{"compound": "La2PdSi6", "space_group": "Amm2, orthorhombic", "method": "PET-OMat-S (machine-learned potential)", "lowest optical phonon at the zone centre (negative if imaginary) [cm⁻¹]": -184.9}